Calculated properties

According to r2SCAN, a (001) slab of stannite-type Ag2ZnGeS4 (remark: may be polar) has a surface energy σ of 1.19 J m-2.